Calculated properties

* the reaction SiCH3* + H* → CH4* + Si* on Si-terminated C54-TiSi2(111): rev-vdW-DF2 TS C···Si distance (bond cleavage) 2.16 Å, C···H distance in the TS geometry (bond making) 1.37 Å, imaginary frequency of the transition state (magnitude, rigid slab) 1331 cm^-1, q_ads(TS), net Bader charge -0.21 e, ZPE difference between transition state and initial state -0.09 eV
* loss of SiI3 from cyclo[C(CH3)(SiI3)CHCHCHCH](a) to give MeCp(a) + SiI3(a) on PtSi (Si-terminated (011) surface, cell edges b < a < c): rev-vdW-DF2 TS C···Si distance (bond cleavage) 2.68 Å, imaginary frequency of the transition state (magnitude, rigid slab) 99 cm^-1, q_ads(TS), net Bader charge -1.10 e, ZPE difference between transition state and initial state -0.06 eV
* the reaction Si(CH3)(OCH(CH2N(CH3)2)(CH3))* → SiOCH(CH2N(CH3)2)(CH3)* + CH3* on Cu(111): rev-vdW-DF2 TS C···Si distance (bond cleavage) 2.71 Å, imaginary frequency of the transition state (magnitude, rigid slab) 133 cm^-1, q_ads(TS), net Bader charge 0.15 e, ZPE difference between transition state and initial state -0.03 eV
* surface reaction cyclo[C(CH2CH3)(SiI3)CHCHCHCH](ads) → EtCp(ads) + SiI3(ads) on NiSi2(111) with Si termination: rev-vdW-DF2 TS C···Si distance (bond cleavage) 2.74 Å, imaginary frequency of the transition state (magnitude, rigid slab) 99 cm^-1, q_ads(TS), net Bader charge -1.05 e, ZPE difference between transition state and initial state -0.06 eV